Computed values

ordered KCl0.75Br0.25 [Pmmm, #47]
functional: MACE-MPA-0 (machine-learned potential)
remark: without LO-TO splitting
ω_max(Γ): 180 cm^-1

antifluorite Li2Te [Fm-3m]
functional: TASK
CBM effective mass: 0.35 m_e

Ni4TiSiO8 [F-43m]
functional: RPBE
hole conductivity effective mass (directional harmonic mean): 1.604 m_e
highest spin moment of any atom: 1.561 Bohr magnetons

Ge2NbTi [Cmmm, #65], applied [010]–[001] shear of +3.6%
functional: PBE
D(E) averaged from about 0.2 eV below to about 0.2 eV above E_F: 0.530 states/eV per atom
strain energy E_s: 2.394 meV atom⁻¹
σ_shear: 1.263 GPa

AlGa2Sb3 [Imm2, #44], under 3 GPa
functional: PET-MAD-S 1.6+D3(BJ) (machine-learned potential)
frequency of the lowest Γ-point optical mode (negative values denote imaginary frequencies): 53.33 cm^-1

CoCrF7Na2 [C2/m, #12]
functional: PBE+U
highest spin moment of any atom: 2.940 Bohr magnetons

Al4TeSe2S [P3m1]
functional: SevenNet-0+D3(BJ) (machine-learned potential)
elastic constant C44: 8.63 GPa

Hg2S3SeZn2 [P3m1, #156]
functional: Stillinger-Weber (force field)
bulk modulus B_0: 79 GPa

LiPtF6 [R-3]
functional: vdW-DF-cx
D(E) averaged from about 0.2 eV below to about 0.2 eV above E_F: 0.964 states/eV per atom

Fe2Ir3Ni2Pd [Pmm2, #25]
functional: PET-OMat-S (machine-learned potential)
remark: not the ground state
isotropic shear modulus μ (Hill approximation): 107.8 GPa
Young's modulus (Voigt–Reuss–Hill average): 267.2 GPa
ν_VRH: 0.239
v_L (polycrystal): 4.665 km/s
aggregate shear-wave velocity V_S: 2.731 km/s
Debye temperature (elastic): 382.4 K

Ag2InO5Ta [P4mm, #99]
functional: r2SCAN
remark: doubtful: the gap is so narrow that the bands may be crossed or inverted
calculated bandgap energy: 0.13 eV

CrO13Pb4V3 [R3m, #160]
functional: PBE+U
highest spin moment of any atom: 2.890 Bohr magnetons

Au3In4 [I4/mmm, #139]
functional: PET-OMat-S (machine-learned potential)
volume per atom: 22.6 Å³ per atom

CrMo2N3 [Cmc2_1, #36], under biaxial strain of +2.4% in the (001) plane, other dimensions fixed
functional: PBEsol
D(E) averaged from about 0.4 eV below to about 0.4 eV above E_F: 0.664 states/eV per atom
strain energy E_s: 24.96 meV atom⁻¹
⟨σ_∥⟩ (tension positive): 16.95 GPa

Cr3MnSe4 [P2/m, #10], [100] axis strained uniaxially by +2.4%
functional: PBEsol
volume per atom: 16.6 Å³ per atom

Ge2Sc2Te5 [P-3m1], +1% biaxial strain in the (0001) plane
functional: LDA
volume per atom: 26.9 Å³ per atom

ordered In0.625Ga0.375Te [P3m1, #156]
functional: rev-vdW-DF2
formation enthalpy: -0.29 eV atom⁻¹

bcc iridium
functional: LDA
calculated bandgap energy: 0.00 eV
expt.: Ir (phase not stated): band gap 0 eV (metallic, no gap)

Si3N4 (silicon nitride) [P6_3/m, #176], p = 15 GPa, P63 before relaxation
functional: SevenNet-0+D3(BJ) (machine-learned potential)
ΔH relative to P63/m: 0.000 meV atom⁻¹

S6SnTaTi [P3m1, #156], biaxially strained by +2% in the (0001) plane
functional: PBE+D3(BJ)
volume per atom: 20.3 Å³ per atom

NbTi [Cmmm, #65], biaxially strained by +2% in the (010) plane
functional: PBE
volume per atom: 17.8 Å³ per atom

Cu3Mg3P4 [P-43m]
functional: PBE
D(E) averaged from about 0.2 eV below to about 0.2 eV above E_F: 0.517 states/eV per atom

K2O7Pb2Si2 [P-3, #147]
functional: LDA
calculated bandgap energy: 2.98 eV

BiSe4Ta [Cm, #8], biaxially strained by +2% in the (100) plane
functional: r2SCAN
calculated bandgap energy: 0.00 eV